First-principles data

When tetragonal dimanganese antimonide is calculated with DFT (r2SCAN) (remark: the magnetic order is undecided), the maximum local moment m_max is 4.24 Bohr magnetons, the magnetization is 0.18 T, the magnitude of the spin polarization at the Fermi level is 52 % and the energy of the lowest non-ferromagnetic order relative to the ferromagnetic state is -70 meV per magnetic atom. As measured, it has an ordered moment of 3.87 μB (Cu2Sb type, for Mn, Mn II site) and a saturation magnetisation of 0.29 T (tetragonal Fe2As type, 298 K).